Calculated properties

Ag4S3Se2Te (C2/m) by LDA (VWN) (remark: doubtful: it includes the strain energy of another functional's geometry) => energy of mixing from Ag4TeSe5 and Ag4TeS5 in the I4/m structure 3.673 meV/atom